Relaxed structures from a DFT study of a Si vacancy near the interface of Hf0.5Zr0.5O2/SiO2 on Si(001)

They can include metastable forms and reference structures, such as a clean host or a free molecule. Learned potentials proposed many of the starting structures, and made any amorphous part.

A periodic cell (H4Hf17O130Si121Zr16, charge -2), relaxed in r2SCAN:
288
Lattice="10.8885 0 0 0 10.8885 0 1.0861 -0.355 38.0228" pbc="T T T"
O 2.9 2.785 0.121
O 8.355 8.161 0.188
Si 4.073 3.916 0.311
Si 9.501 9.315 0.295
Si 2.053 7.125 0.426
Si 1.645 1.793 0.462
Si 4.146 9.462 0.487
Si 7.553 1.857 0.612
Si 7.267 7.006 0.552
Si 9.236 3.637 0.655
Si 0.285 8.209 1.588
Si 2.878 0.14 1.699
Si 8.526 0.07 1.742
Si 5.716 2.849 1.685
Si 3.073 5.522 1.756
Si 5.672 8.225 1.775
Si 0.167 2.835 1.906
Si 8.404 5.447 1.878
Si 1.568 9.594 3.045
Si 4.312 1.504 3.074
Si 9.899 6.849 3.101
Si 7.072 9.613 3.063
Si 9.833 1.344 3.219
Si 1.624 4.231 3.151
Si 6.979 4.156 3.197
Si 4.382 6.848 3.183
Si 5.665 0.071 4.399
Si 2.934 8.239 4.432
Si 8.44 8.21 4.392
Si 0.298 0.016 4.541
Si 8.409 2.756 4.478
Si 3.009 2.907 4.54
Si 5.689 5.5 4.582
Si 0.38 5.584 4.6
Si 7.021 1.389 5.786
Si 1.648 1.454 5.836
Si 9.804 4.149 5.813
Si 7.071 6.905 5.822
Si 9.754 9.543 5.805
Si 4.339 9.568 5.774
Si 1.81 6.901 6.024
Si 4.3 4.325 6.055
Si 8.346 -0.01 7.134
Si 5.653 2.735 7.135
Si 2.958 0.021 7.16
Si 0.313 2.846 7.202
Si 8.385 5.468 7.163
Si 5.479 8.022 7.159
Si 11.09 8.177 7.158
Si 3.524 6.098 7.825
Si 6.933 9.46 8.425
Si 4.306 1.385 8.522
Si 9.734 1.394 8.45
Si 6.991 4.073 8.498
Si 1.744 4.311 8.491
Si 9.742 6.802 8.539
Si 1.544 9.534 8.495
Si 5.386 5.382 9.623
Si 2.869 7.933 9.605
Si 5.645 -0.049 9.825
Si 11.007 -0.035 9.814
Si 8.321 2.672 9.84
Si 2.906 2.766 9.832
Si 8.284 8.133 9.834
Si 11.072 5.396 9.885
Si 4.259 9.365 11.022
Si 1.517 1.343 11.053
Si 6.81 6.725 11.052
Si 6.978 1.3 11.245
Si 9.642 4.044 11.182
Si 4.295 4.054 11.239
Si 1.53 6.802 11.187
Si 9.639 9.495 11.222
Si 2.911 -0.046 12.297
Si 11.024 2.618 12.429
Si 8.204 5.414 12.471
Si 5.602 8.108 12.539
Si 11.043 8.139 12.547
Si 5.627 2.665 12.627
Si 2.922 5.473 12.555
Si 8.281 -0.082 12.663
Si 1.498 4.012 13.696
Si 1.609 9.557 13.726
Si 4.214 1.213 13.84
Si 9.624 6.759 13.839
Si 9.732 1.28 13.911
Si 6.951 4.071 13.995
Si 4.202 6.866 14.01
Si 6.936 9.413 14.081
Si 2.592 2.458 15.018
Si 10.858 5.157 15.002
Si 0.517 0.154 15.144
Si 8.679 2.939 15.158
Si 3.232 8.72 15.189
Si 5.043 10.337 15.183
Si 5.801 5.724 15.282
Si 8.185 7.792 15.41
O 1.517 1.367 15.605
O 9.795 4.054 15.668
O 7.01 6.716 15.77
H 0.717 5.848 16.081
O 3.074 3.24 16.377
O 8.131 2.181 16.512
H 5.327 -0.108 16.581
O 11.176 10.232 16.569
O 5.075 5.373 16.713
O 2.465 8.624 16.686
O 8.879 8.053 16.907
Si 1.261 9.337 17.521
Si 2.581 3.333 17.91
O 6.473 3.562 17.943
Si 7.846 2.71 18.004
O 1.059 3.95 18.027
O 10.005 5.891 17.988
Si 5.281 4.639 18.119
Si 9.755 7.486 18.154
O 11.192 8.224 18.214
O 9.224 3.443 18.505
O 2.642 1.865 18.568
O 3.8 4.166 18.622
Si 10.5 4.47 18.603
O 1.935 10.222 18.712
O 7.445 1.5 18.98
O 5.876 5.581 19.308
Si 2.043 0.729 19.526
O 8.985 7.735 19.605
O 11.433 1.244 19.916
O 6.63 10.089 19.998
O 10.749 4.718 20.184
Si 7.509 0.556 20.27
O 9.099 0.24 20.469
Si 6.367 5.208 20.805
O 2.912 0.581 20.884
Si 10.364 1.018 21.076
O 7.827 4.576 21.066
Si 9.205 8.003 21.193
Hf 5.993 8.806 21.326
O 5.301 4.158 21.477
O 6.358 6.677 21.518
O 10.401 8.949 21.539
O 7.064 1.23 21.663
O 3.277 5.755 21.72
Zr 9.739 4.478 21.798
O 10.02 2.411 21.906
O 4.138 8.243 21.931
O 7.871 8.591 22.029
O 9.346 6.608 22.074
O 2.864 3.147 22.2
Si 3.911 4.36 22.242
O 1.548 7.663 22.202
O 10.998 0.275 22.377
Si 3.023 7.179 22.424
O 5.42 10.272 22.601
Hf 3.15 1.044 22.791
Zr 0.678 9.222 23.14
O 11.307 4.794 23.164
O 2.568 9.973 23.302
Zr 7.596 6.644 23.351
Hf 6.591 0.86 23.559
O 4.908 1.944 23.587
O 1.593 1.815 23.758
O 3.857 4.582 23.905
O 6.466 5.021 23.863
Hf 10.434 1.552 23.981
O 8.416 1.974 24.031
O 8.864 4.88 23.96
O 3.347 7.197 24.095
O 5.883 7.619 24.084
Hf 1.851 3.825 24.208
Zr 4.435 9.21 24.167
O 11.476 7.84 24.723
Zr 10.437 6.024 24.777
O 8.732 7.469 24.826
O 10.633 10.644 24.804
O 6.256 10.16 24.925
Hf 5.045 5.939 25.038
O 3.721 0.326 25.096
Zr 7.517 3.622 25.068
O 10.995 3.083 25.299
O 1.402 5.48 25.497
O 6.581 1.692 25.57
Zr 4.529 2.213 25.755
O 2.69 3.029 25.959
O 5.593 4.042 25.997
Hf 2.151 7.323 26.074
O 3.717 8.76 26.089
O 6.712 6.295 26.368
O 3.77 6.049 26.573
O 8.628 9.764 26.588
O 9.798 6.011 26.662
Zr 6.809 -0.233 26.814
Hf 8.312 7.602 26.836
O 1.467 0.796 26.934
O 1.274 9.131 26.936
Hf 10.533 10.449 26.852
O 8.008 3.761 26.97
Zr 3.039 10.482 26.968
O 9.945 1.482 27.125
Hf 0.935 2.735 27.211
O 4.745 0.888 27.402
O 6.53 8.805 27.636
Zr 6.505 4.939 27.952
O 1.882 6.873 28.108
O 9.967 7.941 28.107
O 7.304 1.154 28.244
O 10.402 3.942 28.267
O 2.249 3.773 28.402
Hf 8.891 2.524 28.469
O 4.903 3.695 28.536
Zr 3.368 5.482 28.576
O 8.036 6.194 28.611
Hf 9.969 5.882 28.83
O 5.222 6.426 28.927
O 10.616 10.349 28.95
O 2.782 9.709 28.963
Zr 0.832 8.529 29.068
Zr 5.619 1.895 29.268
O 0.918 1.883 29.446
O 7.309 3.489 29.479
Hf 5.793 8.347 29.476
O 5.426 10.483 29.73
O 3.737 1.508 29.958
O 11.076 6.949 30.21
Hf 2.364 2.972 30.295
O 9.263 1.893 30.36
O 2.908 5.111 30.468
O 7.396 8.217 30.479
Hf 3.619 10.372 30.605
Zr 10.897 0.505 30.686
O 9.564 4.693 30.814
O 4.431 8.486 30.983
O 0.922 9.378 30.994
O 5.849 2.539 31.332
Zr 7.928 3.273 31.504
O 1.988 0.881 31.7
O 1.058 3.693 31.74
Si 10.589 4.523 32.044
Si 7.732 8.432 32.045
O 3.511 3.38 32.167
O 7.104 4.984 32.187
O 9.195 7.875 32.3
Hf 11.187 7.884 32.256
O 9.896 0.145 32.409
O 2.418 7.229 32.356
O 7.489 9.983 32.408
Si 4.851 2.619 32.622
Zr 2.53 5.191 32.592
O 7.802 1.73 32.73
O 11.242 5.831 32.719
O 3.234 9.859 32.783
O 6.529 7.63 32.881
Si 8.416 0.277 33.046
O 4.298 1.129 32.99
Si 2.781 0.498 33.095
O 4.763 5.977 33.072
Hf 4.083 7.976 33.056
O 9.776 3.617 33.154
Si 6.411 5.977 33.228
O 5.462 3.348 33.944
O 11.213 8.747 34.032
O 1.965 0.801 34.419
O 2.466 5.261 34.545
O 7.222 5.871 34.635
O 8.257 0.101 34.663
Si 10.012 3.468 34.823
O 3.434 7.679 34.907
O 11.538 2.905 35.147
O 8.808 2.545 35.331
O 9.285 7.5 35.344
O 3.509 2.586 35.407
O 9.678 4.948 35.362
Si 5.136 2.848 35.49
Si 10.776 8.184 35.481
O 6.22 1.618 35.629
Si 1.988 1.982 35.555
Si 8.527 6.089 35.605
Si 2.475 6.522 35.572
Si 7.831 1.288 35.684
O 11.847 7.023 35.831
O 5.47 3.873 36.706
O 10.844 9.275 36.703
O 1.907 1.316 37.022
O 2.927 5.981 37.025
O 7.942 6.004 37.11
O 8.203 0.85 37.175
H 10.786 3.69 37.331
H 5.871 9.688 37.295
O 4.136 7.991 37.997

A periodic cell (H4Hf17O130Si121Zr16, charge -2), relaxed in r2SCAN:
288
Lattice="10.8885 0 0 0 10.8885 0 1.0861 -0.355 38.0228" pbc="T T T"
O 2.815 2.777 0.122
O 8.277 8.153 0.178
Si 3.992 3.902 0.318
Si 9.423 9.308 0.294
Si 1.563 1.776 0.448
Si 1.959 7.105 0.431
Si 7.163 7.018 0.529
Si 4.054 9.446 0.472
Si 7.464 1.846 0.623
Si 9.132 3.629 0.652
Si 0.184 8.188 1.598
Si 2.793 0.118 1.68
Si 8.443 0.058 1.747
Si 5.625 2.837 1.7
Si 8.256 5.439 1.847
Si 2.991 5.513 1.759
Si 5.59 8.24 1.776
Si 0.069 2.812 1.875
Si 1.496 9.57 3.041
Si 4.222 1.468 3.058
Si 1.514 4.208 3.111
Si 9.708 6.849 3.074
Si 6.987 9.623 3.088
Si 9.751 1.338 3.219
Si 6.871 4.164 3.218
Si 4.307 6.849 3.177
Si 5.589 0.085 4.424
Si 2.877 8.231 4.442
Si 0.221 -0.008 4.524
Si 8.31 2.752 4.471
Si 2.893 2.854 4.479
Si 0.165 5.535 4.482
Si 8.302 8.209 4.463
Si 5.593 5.526 4.619
Si 1.567 1.423 5.819
Si 6.935 1.431 5.824
Si 9.674 4.142 5.82
Si 1.53 6.866 5.829
Si 9.688 9.547 5.822
Si 4.272 9.589 5.809
Si 4.172 4.246 5.967
Si 6.913 6.923 5.958
Si 8.326 0.041 7.135
Si 2.91 0.045 7.173
Si 5.588 2.807 7.189
Si 11.065 2.766 7.157
Si 8.326 5.506 7.215
Si 11.07 8.212 7.171
Si 2.888 5.72 7.382
Si 5.434 8.219 7.367
Si 4.309 1.38 8.543
Si 9.724 1.353 8.489
Si 1.55 4.14 8.493
Si 1.755 9.349 8.486
Si 7.009 9.563 8.503
Si 6.887 4.203 8.569
Si 9.755 6.82 8.557
Si 3.655 7.463 9.191
Si 2.957 2.796 9.843
Si 11.152 10.774 9.767
Si 5.697 0.012 9.894
Si 8.323 2.735 9.861
Si 11.118 5.442 9.913
Si 5.45 5.647 9.905
Si 8.361 8.177 9.88
Si 1.605 1.309 11.039
Si 1.827 6.8 11.002
Si 4.383 9.284 10.973
Si 9.717 4.052 11.194
Si 7.011 6.779 11.237
Si 9.778 9.497 11.234
Si 7.059 1.333 11.283
Si 4.354 4.091 11.288
Si 3.026 -0.094 12.25
Si 11.109 2.597 12.409
Si 0.367 8.095 12.438
Si 5.708 2.684 12.648
Si 8.377 5.416 12.572
Si 2.978 5.479 12.592
Si 5.725 8.18 12.608
Si 8.39 -0.077 12.672
Si 1.561 3.992 13.702
Si 1.715 9.546 13.701
Si 4.29 1.203 13.816
Si 9.824 1.293 13.917
Si 9.822 6.79 13.858
Si 7.037 4.078 14.026
Si 4.298 6.891 14.015
Si 7.052 9.46 14.141
Si 2.665 2.435 15.009
Si 10.967 5.143 15.043
Si 0.601 0.131 15.124
Si 8.764 2.941 15.18
Si 3.33 8.736 15.196
Si 5.133 10.371 15.206
Si 5.905 5.757 15.281
Si 8.314 7.82 15.406
O 1.613 1.326 15.61
O 9.864 4.067 15.698
O 7.147 6.721 15.742
H 0.866 5.77 16.133
O 3.137 3.226 16.372
O 8.227 2.165 16.533
O 11.243 10.202 16.545
H 5.364 -0.03 16.601
O 5.168 5.426 16.716
O 2.553 8.635 16.692
O 8.972 8.063 16.924
Si 1.334 9.334 17.514
Si 2.65 3.333 17.903
O 6.547 3.582 17.912
Si 7.91 2.717 18.009
O 1.126 3.942 18.047
O 10.083 5.891 17.999
Si 5.353 4.654 18.101
Si 9.839 7.487 18.164
O 11.279 8.22 18.23
O 9.283 3.447 18.532
O 2.713 1.876 18.586
O 3.872 4.176 18.599
Si 10.567 4.468 18.612
O 1.985 10.236 18.707
O 7.476 1.528 18.999
O 5.934 5.579 19.31
Si 2.09 0.738 19.522
O 9.053 7.73 19.612
O 0.589 1.258 19.91
O 6.668 10.1 20.001
O 10.802 4.722 20.198
Si 7.547 0.567 20.274
O 9.138 0.253 20.469
Si 6.388 5.208 20.814
O 2.946 0.581 20.891
Si 10.407 1.029 21.069
O 7.849 4.585 21.097
Si 9.235 8.003 21.199
Hf 6.015 8.812 21.317
O 5.315 4.16 21.479
O 6.365 6.679 21.526
O 10.409 8.969 21.564
O 7.098 1.229 21.673
O 3.292 5.762 21.718
Zr 9.77 4.485 21.794
O 10.049 2.416 21.908
O 4.159 8.249 21.939
O 7.888 8.582 22.021
O 9.378 6.613 22.088
O 2.873 3.153 22.199
Si 3.922 4.365 22.239
O 1.566 7.675 22.2
O 11.052 0.291 22.37
Si 3.04 7.186 22.422
O 5.448 10.27 22.602
Hf 3.157 1.053 22.793
Zr 0.7 9.232 23.145
O 11.324 4.804 23.172
Zr 7.611 6.641 23.345
O 2.593 9.978 23.309
Hf 6.604 0.865 23.561
O 4.916 1.944 23.589
O 1.611 1.828 23.773
O 3.868 4.586 23.904
O 6.479 5.023 23.867
Hf 10.449 1.562 23.971
O 8.43 1.98 24.036
O 8.878 4.882 23.966
O 3.359 7.199 24.096
O 5.898 7.619 24.09
Hf 1.865 3.836 24.216
Zr 4.454 9.209 24.162
O 11.488 7.844 24.724
Zr 10.444 6.031 24.78
O 8.735 7.47 24.828
O 10.636 10.65 24.795
O 6.26 10.166 24.929
Hf 5.054 5.943 25.037
O 3.726 0.338 25.107
Zr 7.533 3.627 25.07
O 10.999 3.089 25.3
O 1.407 5.485 25.508
O 6.591 1.697 25.574
Zr 4.541 2.221 25.76
O 2.702 3.033 25.965
O 5.602 4.045 25.994
Hf 2.161 7.329 26.074
O 3.72 8.771 26.087
O 6.711 6.301 26.375
O 3.778 6.053 26.573
O 8.632 9.764 26.586
O 9.796 6.013 26.663
Zr 6.822 -0.228 26.815
Hf 8.312 7.602 26.836
Hf 10.535 10.457 26.845
O 1.465 0.802 26.929
O 1.274 9.137 26.934
O 8.008 3.766 26.976
Zr 3.037 10.488 26.965
O 9.938 1.486 27.123
Hf 0.929 2.739 27.21
O 4.736 0.899 27.405
O 6.521 8.816 27.636
Zr 6.5 4.943 27.952
O 1.89 6.884 28.109
O 9.963 7.941 28.108
O 7.295 1.156 28.25
O 10.397 3.944 28.27
O 2.238 3.775 28.402
Hf 8.885 2.526 28.471
O 4.896 3.695 28.523
Zr 3.363 5.482 28.575
O 8.03 6.196 28.613
Hf 9.96 5.882 28.832
O 5.214 6.429 28.931
O 10.607 10.352 28.942
O 2.774 9.72 28.963
Zr 11.712 8.531 29.067
Zr 5.607 1.9 29.272
O 0.898 1.885 29.44
O 7.295 3.487 29.48
Hf 5.77 8.355 29.472
O 5.412 10.496 29.734
O 3.72 1.52 29.955
O 11.069 6.948 30.209
Hf 2.339 2.975 30.294
O 9.248 1.896 30.364
O 2.89 5.113 30.463
O 7.375 8.226 30.47
Hf 3.606 10.383 30.606
Zr 10.876 0.506 30.683
O 9.54 4.698 30.812
O 4.411 8.495 30.983
O 0.894 9.381 30.992
O 5.824 2.544 31.334
Zr 7.906 3.276 31.504
O 1.964 0.886 31.687
O 1.029 3.699 31.739
Si 10.561 4.528 32.045
Si 7.703 8.432 32.038
O 3.479 3.381 32.164
O 7.062 4.987 32.163
O 9.165 7.87 32.291
Hf 11.157 7.889 32.255
O 9.869 0.144 32.405
O 2.385 7.238 32.352
O 7.463 9.982 32.408
Si 4.821 2.624 32.62
Zr 2.502 5.197 32.585
O 7.776 1.729 32.725
O 11.213 5.836 32.72
O 3.202 9.864 32.783
O 6.494 7.632 32.866
Si 8.39 0.277 33.045
O 4.268 1.133 32.986
Si 2.748 0.504 33.088
O 4.722 5.981 33.054
Hf 4.047 7.982 33.057
O 9.737 3.628 33.153
Si 6.37 5.978 33.204
O 5.42 3.357 33.946
O 11.169 8.758 34.028
O 1.915 0.812 34.398
O 2.43 5.258 34.538
O 7.177 5.865 34.61
O 8.223 0.104 34.662
Si 9.962 3.474 34.825
O 3.398 7.669 34.907
O 11.488 2.913 35.144
O 8.758 2.547 35.328
O 9.237 7.503 35.326
O 3.459 2.583 35.399
O 9.622 4.952 35.366
Si 1.936 1.984 35.542
Si 5.085 2.846 35.488
Si 10.727 8.187 35.473
O 6.169 1.615 35.614
Si 8.47 6.097 35.59
Si 2.429 6.517 35.568
Si 7.78 1.289 35.68
O 11.8 7.026 35.812
O 5.409 3.858 36.716
O 10.782 9.268 36.703
O 1.845 1.3 36.998
O 2.853 5.962 37.024
O 7.847 6.032 37.078
O 8.129 0.853 37.175
H 10.668 3.679 37.322
H 5.777 9.655 37.27
O 4.035 7.976 38.002

A periodic cell (H4Hf17O130Si121Zr16, charge -1, net moment 1 μB), relaxed in r2SCAN:
288
Lattice="10.8885 0 0 0 10.8885 0 1.0861 -0.355 38.0228" pbc="T T T"
O 2.825 2.776 0.138
O 8.284 8.152 0.193
Si 4.003 3.902 0.315
Si 9.431 9.305 0.292
Si 1.57 1.776 0.448
Si 1.966 7.105 0.428
Si 7.172 7.011 0.528
Si 4.062 9.451 0.478
Si 7.473 1.846 0.62
Si 9.141 3.63 0.655
Si 0.192 8.186 1.6
Si 2.801 0.123 1.689
Si 8.451 0.055 1.742
Si 5.635 2.84 1.701
Si 3.003 5.514 1.754
Si 5.596 8.233 1.772
Si 0.08 2.813 1.878
Si 8.265 5.437 1.856
Si 1.506 9.565 3.043
Si 4.235 1.475 3.064
Si 1.533 4.209 3.107
Si 9.722 6.846 3.078
Si 6.996 9.613 3.079
Si 9.757 1.337 3.212
Si 6.874 4.164 3.223
Si 4.313 6.847 3.178
Si 5.598 0.072 4.413
Si 2.889 8.228 4.447
Si 0.227 -0.01 4.515
Si 8.317 2.749 4.463
Si 2.91 2.868 4.491
Si 0.19 5.532 4.482
Si 8.302 8.198 4.46
Si 5.597 5.53 4.625
Si 1.574 1.426 5.803
Si 6.943 1.415 5.805
Si 9.694 4.135 5.8
Si 1.553 6.861 5.846
Si 9.685 9.547 5.803
Si 4.291 9.575 5.812
Si 4.186 4.27 6
Si 6.91 6.922 5.97
Si 8.334 0.038 7.126
Si 2.929 0.058 7.143
Si 11.069 2.756 7.146
Si 11.044 8.193 7.143
Si 5.599 2.782 7.168
Si 8.347 5.492 7.188
Si 5.441 8.221 7.4
Si 2.879 5.724 7.453
Si 1.669 9.426 8.434
Si 9.755 1.322 8.474
Si 4.311 1.378 8.534
Si 1.539 4.121 8.496
Si 7.01 4.076 8.52
Si 9.747 6.809 8.548
Si 7.02 9.564 8.491
Si 3.273 7.798 9.281
Si 2.946 2.777 9.833
Si 11.134 10.782 9.798
Si 5.702 0.013 9.873
Si 8.379 2.666 9.865
Si 5.673 5.4 9.915
Si 11.094 5.423 9.9
Si 8.365 8.178 9.865
Si 1.75 6.803 11.021
Si 4.359 9.338 10.981
Si 1.594 1.318 11.054
Si 9.705 4.046 11.206
Si 7.019 6.784 11.217
Si 9.755 9.493 11.243
Si 7.049 1.322 11.287
Si 4.34 4.057 11.279
Si 3.009 -0.07 12.28
Si 11.097 2.602 12.423
Si 11.221 8.108 12.468
Si 8.364 5.417 12.578
Si 2.985 5.492 12.558
Si 5.687 8.154 12.577
Si 8.37 -0.082 12.676
Si 5.7 2.673 12.66
Si 1.571 4.003 13.684
Si 1.704 9.55 13.711
Si 4.291 1.2 13.845
Si 9.808 1.286 13.92
Si 9.81 6.781 13.871
Si 7.028 4.076 14.029
Si 4.282 6.883 14.014
Si 7.028 9.437 14.116
Si 2.663 2.45 15.013
Si 10.975 5.14 15.043
Si 0.59 0.139 15.129
Si 8.759 2.937 15.183
Si 3.314 8.728 15.202
Si 5.127 10.349 15.212
Si 5.888 5.746 15.287
Si 8.298 7.812 15.408
O 1.591 1.351 15.588
O 9.874 4.057 15.677
O 7.129 6.716 15.732
H 0.872 5.769 16.131
O 3.121 3.244 16.371
O 8.217 2.172 16.532
O 11.242 10.213 16.546
H 5.388 -0.069 16.605
O 5.148 5.426 16.715
O 2.534 8.624 16.687
O 8.955 8.069 16.916
Si 1.325 9.336 17.52
Si 2.634 3.341 17.909
O 6.535 3.587 17.9
Si 7.9 2.725 18.013
O 1.113 3.953 18.042
O 10.071 5.9 17.982
Si 5.342 4.656 18.107
Si 9.821 7.493 18.165
O 11.26 8.229 18.224
O 9.272 3.461 18.52
O 2.693 1.876 18.57
O 3.861 4.178 18.6
Si 10.555 4.481 18.615
O 1.989 10.237 18.701
O 7.466 1.535 18.999
O 5.928 5.584 19.307
Si 2.081 0.741 19.522
O 9.037 7.738 19.607
O 0.577 1.25 19.903
O 6.654 10.109 20.002
O 10.791 4.74 20.195
Si 7.534 0.575 20.278
O 9.125 0.259 20.47
Si 6.388 5.217 20.814
O 2.941 0.588 20.885
Si 10.398 1.031 21.069
O 7.848 4.589 21.087
Si 9.23 8.012 21.197
Hf 6.011 8.823 21.325
O 5.314 4.169 21.475
O 6.369 6.69 21.519
O 10.413 8.972 21.55
O 7.084 1.24 21.674
O 3.29 5.769 21.71
Zr 9.765 4.491 21.799
O 10.047 2.423 21.901
O 4.157 8.255 21.936
O 7.887 8.597 22.022
O 9.371 6.621 22.082
O 2.875 3.157 22.194
Si 3.92 4.372 22.235
O 1.565 7.68 22.197
O 11.041 0.293 22.369
Si 3.038 7.191 22.419
O 5.429 10.287 22.607
Hf 3.157 1.057 22.789
Zr 0.697 9.235 23.142
O 11.324 4.808 23.169
Zr 7.611 6.651 23.346
O 2.59 9.984 23.309
Hf 6.597 0.874 23.565
O 4.906 1.952 23.603
O 1.611 1.831 23.766
O 3.864 4.597 23.897
O 6.481 5.032 23.861
Hf 10.449 1.564 23.972
O 8.428 1.985 24.033
O 8.88 4.888 23.959
O 3.359 7.206 24.093
O 5.896 7.629 24.087
Hf 1.865 3.839 24.213
Zr 4.451 9.213 24.164
O 11.489 7.846 24.722
Zr 10.446 6.033 24.781
O 8.738 7.473 24.829
O 10.637 10.654 24.795
O 6.26 10.171 24.928
Hf 5.053 5.947 25.032
O 3.723 0.34 25.116
Zr 7.535 3.634 25.067
O 11.003 3.09 25.299
O 1.409 5.485 25.507
O 6.592 1.7 25.576
Zr 4.549 2.225 25.776
O 2.709 3.031 25.958
O 5.602 4.046 25.98
Hf 2.162 7.329 26.072
O 3.719 8.774 26.086
O 6.715 6.298 26.371
O 3.781 6.054 26.569
O 8.636 9.762 26.585
O 9.796 6.011 26.663
Zr 6.836 -0.231 26.813
Hf 8.315 7.598 26.838
Hf 10.54 10.458 26.846
O 1.469 0.802 26.927
O 1.277 9.137 26.934
O 8.007 3.765 26.975
Zr 3.035 10.485 26.97
O 9.94 1.487 27.123
Hf 0.93 2.74 27.211
O 4.723 0.901 27.406
O 6.521 8.818 27.634
Zr 6.502 4.943 27.951
O 1.892 6.883 28.108
O 9.965 7.936 28.111
O 7.291 1.155 28.248
O 10.398 3.942 28.27
O 2.245 3.772 28.399
Hf 8.886 2.525 28.473
O 4.905 3.675 28.502
Zr 3.361 5.482 28.571
O 8.03 6.194 28.613
Hf 9.962 5.88 28.837
O 5.216 6.423 28.929
O 10.61 10.351 28.941
O 2.778 9.718 28.963
Zr 11.713 8.53 29.069
Zr 5.611 1.898 29.282
O 0.901 1.884 29.439
O 7.297 3.486 29.482
Hf 5.774 8.352 29.473
O 5.413 10.493 29.732
O 3.725 1.519 29.963
O 11.073 6.946 30.211
Hf 2.342 2.973 30.296
O 9.249 1.893 30.363
O 2.898 5.108 30.461
O 7.377 8.225 30.471
Hf 3.608 10.38 30.608
Zr 10.879 0.504 30.684
O 9.543 4.697 30.815
O 4.416 8.493 30.983
O 0.899 9.38 30.991
O 5.829 2.542 31.338
Zr 7.911 3.275 31.507
O 1.967 0.885 31.691
O 1.035 3.701 31.739
Si 10.566 4.529 32.047
Si 7.707 8.432 32.039
O 3.483 3.381 32.167
O 7.069 4.984 32.169
O 9.169 7.87 32.293
Hf 11.161 7.887 32.254
O 9.874 0.142 32.407
O 2.391 7.236 32.353
O 7.466 9.982 32.409
Si 4.823 2.623 32.623
Zr 2.508 5.197 32.585
O 7.782 1.73 32.731
O 11.217 5.837 32.724
O 3.206 9.863 32.784
O 6.499 7.631 32.868
Si 8.395 0.276 33.046
O 4.271 1.133 32.993
Si 2.751 0.503 33.09
O 4.727 5.979 33.057
Hf 4.054 7.981 33.057
O 9.745 3.626 33.156
Si 6.375 5.978 33.207
O 5.424 3.356 33.949
O 11.178 8.753 34.031
O 1.921 0.809 34.404
O 2.435 5.256 34.54
O 7.181 5.865 34.615
O 8.229 0.102 34.665
Si 9.97 3.472 34.825
O 3.405 7.67 34.91
O 11.495 2.912 35.155
O 8.769 2.544 35.336
O 9.244 7.5 35.337
O 3.466 2.581 35.411
O 9.629 4.949 35.371
Si 1.942 1.982 35.544
Si 5.092 2.844 35.487
Si 10.735 8.182 35.474
O 6.176 1.615 35.62
Si 8.478 6.093 35.589
Si 2.436 6.516 35.566
Si 7.788 1.288 35.678
O 11.809 7.024 35.824
O 5.416 3.856 36.719
O 10.789 9.264 36.707
O 1.853 1.299 37.005
O 2.866 5.964 37.025
O 7.859 6.023 37.084
O 8.132 0.854 37.179
H 10.681 3.693 37.333
H 5.786 9.662 37.278
O 4.035 7.987 38.016
